DFT results

* Ge8SSe4Te3 [Pm], ε_[010] = +3%, uniaxial: LDA (remark: doubtful) mean electron effective mass 0.24 m_e